At the optB88-vdW on rev-vdW-DF2 geometries level, an ordered monolayer of the thiol C11H24S (R-SH → RS* + ½ H2, R = undecyl) on clean Ag(111) (5.56 molecules/nm², 2 per cell) (remark: not checked against measurements; without the metal adatoms that real thiolates bind) shows an energy of reaction per attached molecule starting from the unfunctionalised substrate and the gas (negative if downhill) of -1.92 eV.

At the rev-vdW-DF2 level, an ordered monolayer of the phosphonic acid C2H7O3P (R-PO(OH)2 → RPO3H* + ½ H2, R = ethyl) on clean Cu(111) (3.64 molecules/nm², 1 per cell) (remark: not checked against measurements) shows an energy of reaction per attached molecule starting from the unfunctionalised substrate and the gas (negative if downhill) of -1.41 eV, a grafting energy per unit area from the vapour onto the ungrafted surface (negative = favourable) of -5.1 eV/nm² and a bare-substrate work function of 5.07 eV.

At the rev-vdW-DF2 level, an ordered monolayer of the thiol C10H5F17S (R-SH → RS* + H*, R = 1H,1H,2H,2H-perfluorodecyl, H* on a surface anion) on clean Cu₂O(111) surface (3.23 molecules/nm², 1 per cell) (remark: not checked against measurements; a non-stoichiometric surface may be more stable; includes a rearrangement of the surface) shows an energy of reaction per attached molecule starting from the unfunctionalised substrate and the gas (negative if downhill) of -2.41 eV and a grafting energy per unit area from the vapour onto the ungrafted surface (negative = favourable) of -7.8 eV/nm².

At the BEEF-vdW on rev-vdW-DF2 geometries level, an ordered monolayer of the carboxylic acid C13H10O2 (R-COOH → RCOO* + ½ H2, R = biphenyl-4-yl) on clean Ru(0001) (3.17 molecules/nm², 1 per cell) (remark: not checked against measurements) shows an energy of reaction per attached molecule starting from the unfunctionalised substrate and the gas (negative if downhill) of -1.48 eV and a bare-substrate work function of 5.23 eV.

According to rev-vdW-DF2, an ordered monolayer of the phosphonic acid C11H25O3P (R-PO(OH)2 → RPO3H* + ½ H2, R = undecyl) on clean TiN(100) surface (4.48 molecules/nm², 2 per cell) (remark: not checked against measurements) has an energy of reaction per attached molecule starting from the unfunctionalised substrate and the gas (negative if downhill) of -3.92 eV, a grafting energy per unit area from the vapour onto the ungrafted surface (negative = favourable) of -17.6 eV/nm² and a bare-substrate work function of 3.19 eV.

At the r2SCAN+rVV10 on rev-vdW-DF2 geometries level, an ordered monolayer of the phosphonic acid C18H39O3P (R-PO(OH)2 → RPO3* + H2, R = octadecyl) on clean Mo(110) (4.09 molecules/nm², 2 per cell) (remark: not checked against measurements) shows an energy of reaction per attached molecule starting from the unfunctionalised substrate and the gas (negative if downhill) of -4.89 eV and a bare-substrate work function of 4.77 eV.

According to BEEF-vdW on rev-vdW-DF2 geometries, an ordered monolayer of the phosphonic acid C11H25O4P (R-PO(OH)2 → RPO3H* + H*, R = 11-hydroxyundecyl, H* on a surface anion) on (001) face of bare monoclinic HfO₂ (2.53 molecules/nm², 2 per cell) (remark: not checked against measurements; protons moved, so the layer isn't quite the equation's product; includes a rearrangement of the surface) has an energy of reaction per attached molecule starting from the unfunctionalised substrate and the gas (negative if downhill) of -3.49 eV.

At the r2SCAN+rVV10 on rev-vdW-DF2 geometries level, an ordered monolayer of the thiol C11H25NS (R-SH → RS* + ½ H2, R = 11-aminoundecyl) on clean Au(111) (5.49 molecules/nm², 2 per cell) (remark: not checked against measurements; without the metal adatoms that real thiolates bind; without the herringbone reconstruction) shows an energy of reaction per attached molecule starting from the unfunctionalised substrate and the gas (negative if downhill) of -1.49 eV.

At the rev-vdW-DF2 level, an ordered monolayer of the alcohol C12H26O (R-OH → RO* + ½ H2, R = dodecyl) on clean W(110) (3.54 molecules/nm², 1 per cell) (remark: not checked against measurements) shows an energy of reaction per attached molecule starting from the unfunctionalised substrate and the gas (negative if downhill) of -2.54 eV, a grafting energy per unit area from the vapour onto the ungrafted surface (negative = favourable) of -9.0 eV/nm² and a bare-substrate work function of 5.07 eV.

According to optB88-vdW on rev-vdW-DF2 geometries, an ordered monolayer of the alcohol C18H38O (R-OH → RO* + H*, R = octadecyl, H* on a surface anion) on alpha-phase Al₂O₃ with a clean exposed (0001) plane (3.41 molecules/nm², 2 per cell) (remark: not checked against measurements) has an energy of reaction per attached molecule starting from the unfunctionalised substrate and the gas (negative if downhill) of -3.88 eV.

At the BEEF-vdW on rev-vdW-DF2 geometries level, an ordered monolayer of the sulfonic acid C8H18O3S (R-SO3H → RSO3* + H*, R = octyl, H* on a surface anion) on (001) face of bare monoclinic WO₃ (3.69 molecules/nm², 2 per cell) (remark: not checked against measurements) shows an energy of reaction per attached molecule starting from the unfunctionalised substrate and the gas (negative if downhill) of -1.20 eV.

At the optB88-vdW on rev-vdW-DF2 geometries level, an ordered monolayer of the phosphonic acid C8H19O3P (R-PO(OH)2 → RPO3H* + ½ H2, R = octyl) on clean Ir(111) (5.24 molecules/nm², 1 per cell) (remark: not checked against measurements; a thicker slab probably binds a little more strongly) shows an energy of reaction per attached molecule starting from the unfunctionalised substrate and the gas (negative if downhill) of -2.15 eV.

At the optB88-vdW on rev-vdW-DF2 geometries level, an ordered monolayer of the carboxylic acid C13H26O2 (R-COOH → RCOO* + ½ H2, R = dodecyl) on clean Co(0001) (3.81 molecules/nm², 1 per cell) (remark: not checked against measurements) shows an energy of reaction per attached molecule starting from the unfunctionalised substrate and the gas (negative if downhill) of -2.45 eV.

At the r2SCAN+rVV10 on rev-vdW-DF2 geometries level, an ordered monolayer of the alkene C13H26 (Si-H* + R-CH=CH2 → Si-CH2CH2R*, R = undecyl) on Si(111) with every atop Si site capped by one H atom (3.13 molecules/nm², 2 per cell) (remark: not checked against measurements) shows an energy of reaction per attached molecule starting from the unfunctionalised substrate and the gas (negative if downhill) of -2.28 eV.

According to BEEF-vdW on rev-vdW-DF2 geometries, an ordered monolayer of the aminosilane C15H35NSi (O-H* + R-SiMe2(NMe2) → O-SiMe2R* + HNMe2, R = undecyl) on (0001) surface of β-Si₃N₄ with OH and NH coverages of 6.0 and 6.0 nm⁻² (2 molecules/nm², 1 per cell) (remark: not checked against measurements) has an energy of reaction per attached molecule starting from the unfunctionalised substrate and the gas (negative if downhill) of -1.53 eV.

At the rev-vdW-DF2 level, an ordered monolayer of the aminosilane C15H35NSi (O-H* + R-SiMe2(NMe2) → O-SiMe2R* + HNMe2, R = undecyl) on hydroxylated (0001) surface of α-quartz SiO₂ (geminal silanols, 9.7 OH/nm²) (2.44 molecules/nm², 2 per cell) (remark: not checked against measurements) shows an energy of reaction per attached molecule starting from the unfunctionalised substrate and the gas (negative if downhill) of -1.12 eV and a grafting energy per unit area from the vapour onto the ungrafted surface (negative = favourable) of -2.7 eV/nm².

At the r2SCAN+rVV10 on rev-vdW-DF2 geometries level, an ordered monolayer of the silanetriol C18H40O3Si (O-H* + R-Si(OH)3 → O-Si(OH)2R* + H2O, R = octadecyl) on 4H-SiC(0001), with one OH on each top Si atom (3.49 molecules/nm², 2 per cell) (remark: not checked against measurements; on the hexagonally stacked one of this polytype's two terraces; the silanes aren't cross-linked; a proton has passed between the heads, so the equation gives their average form) shows an energy of reaction per attached molecule starting from the unfunctionalised substrate and the gas (negative if downhill) of -1.94 eV.

At the r2SCAN+rVV10 on rev-vdW-DF2 geometries level, an ordered monolayer of the thiol C8H18S (R-SH → RS* + H*, R = octyl, H* on a surface anion) on TiO₂ (anatase, (101) surface, no adsorbates) (2.58 molecules/nm², 1 per cell) (remark: not checked against measurements; protons moved, so the layer isn't quite the equation's product) shows an energy of reaction per attached molecule starting from the unfunctionalised substrate and the gas (negative if downhill) of -1.46 eV.